First-principles data

At the hybrid DFT (HSE06) level, an aluminum vacancy complexed with silicon replacing aluminum (V_{Al}–Si_{Al}) in aluminum nitride (overall spin moment 2 μB when the defect charge is +2, 3 μB when it is +1, metastable arrangement when it is +2) (remark: may be a broken-symmetry spin state; the spin is unsure; the pair isn't bound at some charges) shows a transition level above valence band (+2/+1) of 0.21 eV and a transition level below conduction band (+2/+1) of 5.38 eV. At the HSE06 ΔSCF on r2SCAN+rVV10 geometries level, an F atom (in F5W; bonded to W; accepting an H bond from O; one of 4 alike) of the adsorbed product of the step O-H* + WF6 → O-WF5* + HF on 4H-SiC(0001) with each outermost Si capped by one OH (at a coverage of 1.02/nm²) (remark: its lab check passed, but had no case like this; an idealized termination; the product may have lower forms; less sure, as electrons probably drifted into a level that the hole pulls down) shows a core-level F 1s binding energy (from the vacuum level of the adsorbate-free surface, calibrated to one measured line) of 690.92 eV. According to r2SCAN ΔSCF on r2SCAN+rVV10 geometries, a P atom (in Cl2P; bonded to 2 Cl, and to Si of the surface) of reacted PCl3 (split into Cl2P (on Si) and Cl (on Si)) on Si(100)-2×1 surface saturated with H–Si–Si–OH dimers, all oriented the same way within a row (at a coverage of 0.85/nm²) (remark: not checked against measurements; the surface is metastable, as it has a lower form; other products may be lower) has an initial-state part of the P 2p3/2 shift (relative to P bonded to 3 Cl in gaseous PCl3) of -1.57 eV. According to r2SCAN with half a core hole, an O atom (neighbours In at 2.09 Å (which has 6 O), In at 2.13 Å (6 O), In at 2.28 Å (6 O), Zn at 2.32 Å (4 O)) in amorphous In-Ga-Zn oxide (In:Ga:Zn = 2:1:3) (defect-free, quenched sample 6, 1 eV broadening, energy scale calibrated to ZnO's measured peak) (remark: such values missed their lab check; a learned potential made the glass) has an onset of the O K-edge absorption (where the cross-section reaches 0.25 Mb) of 531.11 eV, a centroid of the O K-edge absorption (over 528 to 548 eV) of 538.10 eV, a peak energy of the O K-edge absorption (1st of 2 peaks) of 533.3 eV and a peak energy of the O K-edge absorption (2nd of 2 peaks) of 537.7 eV. According to r2SCAN+rVV10, polar orthorhombic (Pca21) HfO2 with La on 12.5% of the cation sites, Si on 6.25% of the cation sites and compensating vacancies on 3.12% of the O sites (stress-free, one quasi-random Hf26La4Si2O62 cell, lowest unconstrained path found for polarization reversal in 32 formula units) has a volume per cation site (at the transition state) of 34.45 Å³ and a theoretical band gap (at the transition state) of 4.31 eV. According to PBE0-D3(BJ)//ωB97X-D3(BJ), the gas-phase ligand transfer Ni(acac)2 + SiH2I2 -> Ni(acac)I + SiH2IOC(CH3)(CHC(CH3)(O)) (acac: acetylacetonate) (remark: not checked against measurements; a ground state's spin is unsure) has a reaction enthalpy at 298 K of 11.5 kJ/mol. According to RPBE on r2SCAN geometries, cadmium diffusion by exchange with a vacancy in niobium nitride (P-6m2) (occupying the N lattice site, associated with a missing N atom) (remark: the same calculation in r2SCAN missed its lab check; an upper bound; a structure wasn't relaxed in its final electronic state) has an activation energy of diffusion at a fixed vacancy concentration of 1.98 eV. According to r2SCAN+rVV10, one Ar atom in As2Se3 glass (most stable location in one simulation box, center-to-nearest-atom distance in undisturbed glass: 2.79 Å, shortest contact: Ar···Se 3.57 Å) (remark: not checked against measurements; a learned potential made the glass) has a solution energy (from the free gas, negative if bound) of -0.16 eV and a zero-point correction to the solution energy of 0.01 eV. At the PBEsol ΔSCF on r2SCAN+rVV10 geometries level, a surface Al atom (bonded to 7 Al, and to C of the adsorbate; 0.4 Å above the adsorbate-free surface's top heavy atom) beside intact adsorbed hexafluoroacetylacetone (enol) on clean Al(111) surface (at a coverage of 0.91/nm²) (remark: its lab check passed, but had no case like this) shows a core-level Al 2p3/2 binding energy (from the Fermi level, calibrated to one measured line) of 72.79 eV and a core-level Al 2p3/2 binding-energy shift (relative to the substrate's own line) of 0.15 eV. At the DFT (r2SCAN) level, an interstitial Ir atom in densified a-SiO2 (charge q = +1, E_F − E_VBM = E_g/2, mean of the per-cell minimum-energy sites) (remark: not checked against measurements; the glass is a bond-switching model) shows a solution energy (against bulk Ir) of 5.65 eV and a solution energy (against a free Ir atom) of -1.46 eV. According to LC-ωPBE-D3(BJ)/SMD//B3LYP-D4, the aqueous cleavage of the Ge-Si bond of GeH(SiH3)(OH)-SiH3 (a cluster model of SiGe) by water (helped by NH3) (3 further explicit waters, etchant at 1 mol/L, associative path) (remark: this method missed its lab check; the change with temperature is unreliable; ωB97M-V's barriers for Ge and SiGe are far above those from measured etch rates) has a log10 of the Eyring rate per bond in s⁻¹ (80 °C, 1 mol/L of etchant) of -8.3. At the DFT (r2SCAN) level, polar orthorhombic (Pca21) ZrO2 with N on 1.56% of the anion sites and Cl on 1.56% of the anion sites (zero stress, Zr32O62NCl supercell, homogeneous polarization switching via the tetragonal phase) (remark: the same calculation in r2SCAN+rVV10 missed its lab check; real films switch at far lower fields) shows an intrinsic coercive field from the path's steepest slope (forward) of 10.0 MV/cm and an intrinsic coercive field from the path's steepest slope (backward) of 9.3 MV/cm. At the hybrid DFT (HSE06) level, wurtzite ZnO with Al on 4.17% of the cation sites and compensating vacancies on 2.08% of the cation sites (stress-free, one quasi-random Zn45Al2O48 cell) (remark: the same calculation in r2SCAN+rVV10 missed its lab check) shows an optical permittivity perpendicular to c of 3.63 and an optical permittivity along c of 3.69. According to DFT (PBEsol), Ru_3 on a bare (110)-oriented rutile TiO2 substrate (lowest total energy among the structures sampled, no cluster-surface reaction) (remark: the same calculation in r2SCAN+rVV10 missed its lab check; the intact adatom is only metastable; depends on the slab's thickness) has a binding energy per atom against isolated adatoms (positive if bound) of 1.11 eV and an energy to detach one atom as an isolated adatom of 1.30 eV. At the PBEsol on r2SCAN+rVV10 geometries level, perovskite SrZrO3 with 2 Sc substituting for Zr and 1 O vacancy per 8 formula units (min-energy config. found, stress = 0, SG Pm, axes a_pc ≤ b_pc ≤ c_pc) (remark: this method missed its lab check) shows an optical permittivity along a of 4.52, an optical permittivity along b of 4.55 and an optical permittivity along c of 4.57. According to r2SCAN+rVV10 on rev-vdW-DF2 geometries, an ordered monolayer of the alcohol C18H38O (R-OH → RO* + ½ H2, R = octadecyl) on bare Cu(100) surface (packing density 3.94 molecules/nm², 1 per supercell) (remark: not checked against measurements) has a reaction energy per molecule (from the uncoated surface and the gas, negative if favourable) of -2.08 eV and a work function of the uncoated surface of 4.66 eV. According to DFT (r2SCAN), a Ga atom (bonded to 5 O at 1.82 to 2.00 Å) in amorphous indium gallium oxide with an atomic In:Ga ratio of 1:2 (sample 5, generated by quenching, no defect introduced) (remark: such values missed their lab check; a learned potential made the glass) has a quadrupole coupling C_Q of ⁷¹Ga of -7.9 MHz and a field-gradient asymmetry η of 0.53. According to hybrid DFT (HSE06), Si on Hf's site next to Sr on Hf's site in HfZrO4 (Pc) (polar orthorhombic phase, Hf and Zr in alternate (001) planes, charge -1, spin 1/2, about C1 symmetry, nucleus: O with 1 O at 2.07 Å, 1 Hf at 2.14 Å and 2 Zr at 2.15 to 2.27 Å, with the most spin) (remark: this charge is never the stable one) has a net p spin on the atom (in its PAW sphere) of 0.507 electrons. According to r2SCAN molecular dynamics, a primary O recoil in magnesium oxide (Fm-3m) (one simulation of a primary knock-on atom with 6 bonds to magnesium, 0 K cell of 184 atoms, launched with 42.8 eV roughly 3° off [211] and 33° from head-on toward a bonded neighbor, launch line passing 1.1 Å from the magnesium atom 1.8 Å ahead) has a number of vacant Mg sites left of 0.00, a number of vacant O sites left of 1, a number of atoms left out of place (interstitial, shifted or on another element's site) of 2, a number of atoms that took a like atom's site of 0.00 and a final distance of the struck atom from its site of 3.1 Å. According to PBEsol ΔSCF on r2SCAN+rVV10 geometries, an O atom (bonded to H and C, and to Al of the surface; donating 2 H bonds to O) of intact adsorbed acetylacetone (enol) on clean α-Al2O3(1-102) (at a coverage of 0.82/nm²) (remark: at best metastable, as a reacted form is lower) has a core-level O 1s binding energy (from the vacuum level of the adsorbate-free surface, calibrated to one measured line) of 539.87 eV and a core-level O 1s binding-energy shift (relative to the substrate's own line) of 3.74 eV. According to harmonic transition-state theory on optB88-vdW//rev-vdW-DF2, SiCl4(ads) → SiCl3(ads) + Cl(ads) on Mo3Si(110) (Si termination, N precoverage 11.8 nm⁻²) (supercell area of 1.35 nm²) (remark: the same calculation in rev-vdW-DF2 missed its lab check on clean surfaces' barriers; the surface itself rearranges; the layer rearranges into a higher form than its reference, and a lower one may exist; the layer rearranges into a lower form than its reference; the layer has a lower arrangement that the search missed; counts from the reactant's rearranged layer; may include a further rebuilding of the surface) has a log10 of the backward rate constant in s⁻¹ (300 °C, per site at unit coverages) of -7.5. At the HSE06 on r2SCAN geometries level, rutile GeO2 (P42/mnm) with Sb on 6.25% of the Ge sites (2.2×10²¹ cm⁻³) (periodic array of neutral dopants, at the undoped r2SCAN lattice, no spin-orbit coupling) (remark: not checked against measurements) shows a dopant scattering potential for electrons (rms matrix element times cell volume, between states 0.90 Å⁻¹ apart and 1.89 eV from the band edge) of 110 eV Å³. According to HSE06 on r2SCAN geometries, an O atom (bonded to 1 In, 1 Ga and 1 Zn at 1.83 to 2.17 Å) in a-In–Ga–Zn–O with cation ratio In:Ga:Zn = 2:1:1 (sample 8, generated by quenching, no defect introduced) (remark: such values missed their lab check; a learned potential made the glass) has a quadrupole coupling C_Q of ¹⁷O of 2.38 MHz. At the CCSD(T) with measured sublimation enthalpies level, the reaction Pt(CH3)3Cp(g) + 16 N2O(g) → Pt(s) + 8 CO2(g) + 7 H2(g) + 16 N2(g) shows a reaction enthalpy at 298 K of -49.13 eV.